Computed values

- Si(100)-(2×1), with one H on each dimer atom, Si atom (in C5H13O2Si; bonded to 2 O and C, and to Si of the surface) of the adsorbed product of the step Si-H* + Si(nPr)(OMe)3 → Si-Si(nPr)(OMe)2* + MeOH, coverage 0.85 per nm²: r2SCAN ΔSCF on r2SCAN+rVV10 geometries (remark: not checked against measurements; the product may have lower forms) core-level Si 2p3/2 binding-energy shift (relative to Si bonded to 3 O and C in gaseous Si(nPr)(OMe)3) -1.62 eV, initial-state part of the Si 2p3/2 shift (relative to Si bonded to 3 O and C in gaseous Si(nPr)(OMe)3) 0.44 eV, final-state (screening) part of the Si 2p3/2 shift (relative to Si bonded to 3 O and C in gaseous Si(nPr)(OMe)3) -2.06 eV